compound & space group & theory & formation energy from the elements [eV atom⁻¹] & experimental value \\
\hline
Li4HgS3 & Cc & HSEsol & -1.1 & - \\
GeSiSe$_4$ & P-42m & r²SCAN+rVV10 & -0.4 & - \\
Cs2NaLuAl2V8Si14O46 & P1 & r²SCAN+U+rVV10 & -2.9 & - \\
cupric fluoride (CuF$_2$) & P4$_1$22 & r²SCAN+rVV10 & -1.8 & CuF2 (P21/c): formation enthalpy = -545.5 kJ/mol, or -1.885 eV/atom (single crystal, 298.15 K) \\